According to r2SCAN+rVV10, a top Zr atom (originally bonded to 6 F; already out on the surface, 6.4 Å from its lattice site) carrying 3 CF3COO (the surface has 3 F fewer) on fluorinated (-111) surface of monoclinic ZrO₂ with 18.0 F atoms per nm² (rebuilt surface geometry, in-plane cell area 1.33 nm²) (remark: includes a rearrangement of the surface; the surface has many rebuilt forms, and lower ones may exist; the surface is metastable, as it has a lower form) has a Bader net atomic charge (NAC) of Zr of 2.85 e, an overall QTAIM (Bader) charge of the ligands of -2.12 e, a Δz of the Zr atom (positive outward) of -0.39 Å, a minimum Zr-surface bond length of 2.19 Å and a residual coordination number of the Zr atom to the surface of 2.

According to r2SCAN meta-GGA, a substitutional zirconium impurity at the titanium site (Zr_Ti) in rhombohedral barium titanium oxide has a Q_Bader(Zr), q = 0 of 2.61 e.

According to r2SCAN+rVV10, a top Zr atom (originally bonded to 6 F) carrying 2 NH3 on beta-ZrF₄ (-111) (simulation cell with a 1.80 nm² cross-section parallel to the surface) (remark: a state may be metastable) has a Bader net atomic charge (NAC) of Zr of 2.84 e, an overall QTAIM (Bader) charge of the ligands of 0.26 e, a Δz of the Zr atom (positive outward) of 0.21 Å, a minimum Zr-surface bond length of 2.14 Å and a residual coordination number of the Zr atom to the surface of 5.

At the r2SCAN+rVV10 level, Zr on Zn's site in MgZnSe2 (P-4m2) (an ordered alloy) shows a Q_Bader(Zr), q = +2 of 2.02 e, a Q_Bader(Zr), q = +1 of 1.75 e and a Q_Bader(Zr), q = 0 of 1.40 e.